First-principles data

Q: What does transition-state theory on rev-vdW-DF2//r²SCAN+rVV10 (no better than guessing on published processes) give for the initial uptake of tricarbonyl(trimethylenemethane)ruthenium after the inhibitor trimethoxy(propyl)silane (100 Pa; a full layer wherever it stays) on amorphous Si3N4 with 4.3 NH2/nm² and 4.3 NH/nm² vs amorphous SiO2 with 4.1 OH/nm² (precursor at 10 Pa) (remark: this method missed its lab check on sticking probabilities; first steps on ideal surfaces, not a film's selectivity; one patch of a glass that a learned potential made; the limits are for a further step that takes 1 s or no time; the reference surface relaxed to a lower form; the slab has a lower form; this approach missed its lab check on selectivity)?
A: The lower limit of log10 of the uptake rate on Si3N4 over that on SiO2 at 150 °C is -6.4, the lower limit of log10 of the uptake rate on Si3N4 over that on SiO2 at 250 °C is -6.5, the lower limit of log10 of the uptake rate on Si3N4 over that on SiO2 at 350 °C is -5.2, the upper bound of the log10 uptake-rate ratio of Si3N4 to SiO2 at 150 °C is -1.2, the upper bound of the log10 uptake-rate ratio of Si3N4 to SiO2 at 250 °C is 1.4 and the upper bound of the log10 uptake-rate ratio of Si3N4 to SiO2 at 350 °C is 3.4.

Q: What does r²SCAN+rVV10 give for a surface Si atom (bonded to 3 Co and 3 Si, and to In of the adsorbate; level with the adsorbate-free surface's top heavy atom) beside intact adsorbed InCl3 on bare CoSi2(111), ending in a Si-Co-Si trilayer (coverage 0.91 per nm²) (remark: at best metastable, as a reacted form is lower)?
A: The distance from Si to its nearest bonded Co neighbour is 2.22 Å, the maximum Si–Co bond length is 2.29 Å, the d_min(Si–Si) is 2.55 Å, the largest bond length d(Si–Si) is 2.61 Å and the surface–adsorbate Si–In bond length is 2.80 Å.

Task: estimate the r²SCAN+rVV10 result for one K atom on free-standing graphene with a four-atom vacancy (one C plus its three nearest neighbours removed) whose 6 rim atoms each carry one H (where it lands) (remark: this method missed its lab check).
Answer: out-of-plane distance from the centre plane of the sheet 2.43 Å

Q: What does r²SCAN-D4//ωB97X-D3(BJ) give for the gas-phase DI process e⁻ + Cu(O2CH) → Cu + O2CH⁺ + 2e⁻ accompanied by isomerization of the fragment ion (remark: not checked against measurements)?
A: The 0 K thermochemical threshold energy is 11.12 eV.

Task: estimate the r²SCAN+rVV10 result for the etch step (*O)2TiF2 + HF(g) + H2O(g) → (*O)TiF3 + *OH + H2O(g) (HF breaking the Ti-O back bond, with H2O as the proton's relay; once the site has reacted with 1 HF; Ti in place of the reacting Si atom; the site also has a dative bond to *OH) on single-silanol-terminated (101) surface of α-cristobalite SiO2 with a hydroxyl density of 4.9 nm⁻² (1.63 nm² cell) (remark: not checked against measurements).
Answer: combined adsorption energy E_ads of both molecules in the pre-reaction complex (negative if favourable) -1.48 eV, reaction energy from separated reactants to separated products -0.49 eV, reaction energy ΔE_r (free reactants to adsorbed products, desorption excluded) -0.98 eV and desorption energy E_des of the volatile product 0.49 eV

Task: estimate the transition-state theory on r²SCAN+rVV10 result for the reaction Si-H* + TiBr4 → Si-Br* + TiHBr3 on Si(100)-(2×1), with one H on each dimer atom (1.18 nm² cell, gas at 10 Pa) (remark: this method missed its lab check on sticking probabilities).
Answer: log10 of the site-normalized net reaction rate in s⁻¹ at 150 °C, with competing channels neglected -9.4, log10 of the site-normalized net reaction rate in s⁻¹ at 250 °C, with competing channels neglected -7.7, log10 of the site-normalized net reaction rate in s⁻¹ at 350 °C, with competing channels neglected -6.6 and log10 of the site-normalized net reaction rate in s⁻¹ at 450 °C, with competing channels neglected -5.7

Task: estimate the harmonic transition-state theory on RPBE//rev-vdW-DF2 result for scission of chemisorbed SiHI2 into adsorbed SiI2 and adsorbed H on CsCl-type RuSi(110) with Ru/Si termination.
Answer: log10 k_fwd (s⁻¹) at 200 °C 8.0, log10 k_fwd (s⁻¹) at 300 °C 9.1, log10 k_fwd (s⁻¹) at 400 °C 9.9 and log₁₀(k_−1/s⁻¹), reverse step, per site with θ = 1 for each reacting adsorbate, T = 300 °C 13.1

Task: estimate the r2SCAN result for cubic (zinc blende) Al0.67Sc0.33N with 8.33% cation substitution by Be and 8.33% anion substitution by O (stress-free, one quasi-random Al28Sc16Be4N44O4 cell) (remark: not checked against measurements).
Answer: relative energy with respect to the wurtzite phase 106.9 meV per formula unit

Q: What does r2SCAN give for a Ga atom (bonded to 4 O; 3.76 Å from the defect) at interstitial H (charge -1; as H on metal; nearest metals Ga at 1.8 Å, In at 1.8 Å, In at 2.9 Å, Ga at 3.0 Å and Ga at 3.3 Å) in amorphous In-Ga oxide (In:Ga = 2:1) (remark: such values missed their lab check; a learned potential made the glass; usually not the lowest form at this charge)?
A: The quadrupole interaction constant C_Q of the ⁷¹Ga nucleus is 16.4 MHz and the EFG tensor asymmetry is 0.66.

Task: estimate the harmonic transition-state theory on RPBE//rev-vdW-DF2 result for the surface reaction CH3CCHC(CH3)O_ads → CH3CCHCCH3_ads + O_ads on NiAl(110), Al/Ni termination.
Answer: log10 k_fwd (s⁻¹) at 200 °C 9.1, log10 k_fwd (s⁻¹) at 300 °C 9.9, log10 k_fwd (s⁻¹) at 400 °C 10.4 and log₁₀(k_−1/s⁻¹), reverse step, per site with θ = 1 for each reacting adsorbate, T = 300 °C 6.5

Task: estimate the PBE0-D3(BJ) result for the gas-phase reaction Ti(tBu)4 → Ti(tBu)3 + tBu.
Answer: r(Ti-C), leaving ligand, reactant geometry 2.130 Å, total bond order to the leaving ligand (Wiberg-Mayer analysis) 0.78, relaxed bond stiffness (inverse compliance) of the bond being cleaved 153 N/m, Bader fragment charge of the leaving ligand before dissociation -0.47 e and bond snapping energy (electronic, unrelaxed fragments) 277 kJ mol⁻¹

Q: What does rev-vdW-DF2 give for the reaction CH3C(CH2)CHC(CH3)CH2O* → CH3C(CH)CHC(CH3)CH2O* + H* on Ru(0001) (remark: not checked against measurements)?
A: The energy change of the surface reaction, each species adsorbed on its own is -0.53 eV.

Task: estimate the RPBE-D3//r²SCAN+rVV10 result for WF6 adsorbed on bare Si0.5Ge0.5(100), with buckled dimers (p(2×2)) (coverage 0.82 per nm², reacted: split into WF5 (on Ge and Si) and F (on Si), 1 W-F bond opened) (remark: the same calculation in r2SCAN+rVV10 missed its lab check; one random arrangement of the alloy; other products may be lower).
Answer: reactive adsorption energy from the gas (negative if exothermic) -1.40 eV

Q: What does optB88-vdW//r²SCAN+rVV10 give for the reaction O-H* + Ru(tmm)(CO)3 → O-Ru(CO)3(tmm·H)* (Ru(tmm)(CO)3 = tricarbonyl(trimethylenemethane)ruthenium) at a full inhibitor layer of butylphosphonic acid (bound by BuPO3H2 + OH* → PC4H10O3* + H2O; 3.4 per nm²) on a-TiO2 (4.1 OH/nm²) (1.46 nm² cell) (remark: not checked against measurements; from a constrained structure, not a true saddle; one patch of a glass that a learned potential made)?
A: The E_TS relative to the separated reactants is 5.16 eV, the transition-state energy relative to the adsorbed state is 6.11 eV and the transition-state energy difference between the inhibited and uninhibited surfaces (inhibited − uninhibited, each at its best site) is 5.06 eV.

Task: estimate the ωB97M-V//ωB97X-D3(BJ) result for the gas-phase dissociative ionization e⁻ + HfCl(NMe2)2 → HfCl(NMe2) + NMe2⁺ + 2 e⁻ (remark: not checked against measurements; the spin-orbit correction may lower a closed shell slightly too much; a ground state's spin is unsure; the ion is taken intact, though it has a lower isomer).
Answer: 0 K thermochemical threshold energy 12.61 eV

Q: What does ωB97M-V/SMD//B3LYP-D4 give for the third intermediate in the aqueous cleavage of the Si-N bond of SiCl(OH)2-NHSiH3 (a cluster model of nitride with leftover Cl) by water (3 further explicit waters, in pure water, associative path; at this point: adduct)?
A: The Si–N(leaving group) Wiberg bond index is 0.48, the IAO charge on the central Si atom is 1.77 e and the IAO partial charge of the leaving nitrogen atom is -0.95 e.